Simulation summary

bis(ethylcyclopentadienyl)ruthenium on pristine copper (100), coverage 0.99 per nm², intact by r2SCAN+rVV10 (remark: partly dissociated, with a bond stretched by over 18%) -> net Bader charge on the adsorbate -0.42 e, work function change on adsorption -1.39 eV